Compound; Space group; Method; Result
CsMgI3; P63/mmc; r2SCAN+rVV10 shifted to the HSE06 gap; "n⊥c (λ = 589 nm) 1.99; refractive index nc at 589 nm 1.98"
CuMo2O7; P2/c; r2SCAN shifted to the HSE06 gap; "n (E ∥ a, λ = 589 nm) 1.92; refractive index at 589 nm for light polarized along b 2.09; refractive index nc at 589 nm 2.15"
AgZnPdF6; C2/c; r2SCAN shifted to the HSE06 gap; "refractive index at 589 nm for light polarized along b 2.51; index of refraction at 12° to the a-axis for a wavelength of 589 nm 2.18; refractive index (589 nm, 12° from c) 2.69"
BaHf4(PO4)6; R-3; r2SCAN shifted to the HSE06 gap; "n⊥c (λ = 589 nm) 1.66; refractive index nc at 589 nm 1.68"
Ac2TiN3H; Immm; r2SCAN shifted to the HSE06 gap; "n (E ∥ a, λ = 589 nm) 3.14; refractive index at 589 nm for light polarized along b 3.60; refractive index nc at 589 nm 4.07"
KAm2NbO6; C2/m; r2SCAN shifted to the HSE06 gap; "refractive index (589 nm, 45° from c) 2.05; index of refraction at 29° to the a-axis for a wavelength of 589 nm 2.07; refractive index at 589 nm for light polarized along b 2.08"
LaInTe2; Amm2; r2SCAN+rVV10 shifted to the HSE06 gap; "n (E ∥ a, λ = 589 nm) 2.38; refractive index at 589 nm for light polarized along b 2.97; refractive index nc at 589 nm 4.79"
BiCrSbO6; P42nm; r2SCAN+U shifted to the HSE06 gap; "n⊥c (λ = 589 nm) 1.23; refractive index nc at 589 nm 2.74"
Na2TiCl4; Pbam; r2SCAN+U shifted to the HSE06 gap; "n (E ∥ a, λ = 589 nm) 1.71; refractive index at 589 nm for light polarized along b 1.71; refractive index nc at 589 nm 1.74"
BiHfSbO6; P-31c; r2SCAN shifted to the HSE06 gap with spin–orbit coupling; "n⊥c (λ = 589 nm) 2.25; refractive index nc at 589 nm 2.21"
(NH4)2Zn(H2P2O7)2·2H2O; P-1; r2SCAN+rVV10 shifted to the HSE06 gap; "index of refraction at 42° to the a-axis for a wavelength of 589 nm 1.53; refractive index for 589 nm light polarised at an angle of 46° to the b-axis 1.54; refractive index (589 nm, 19° from c) 1.57"
C12H10N2O5; P-1; r2SCAN+rVV10 shifted to the HSE06 gap; "refractive index for 589 nm light polarised at an angle of 25° to the b-axis 1.58; index of refraction at 23° to the a-axis for a wavelength of 589 nm 1.94; refractive index (589 nm, 34° from c) 2.25"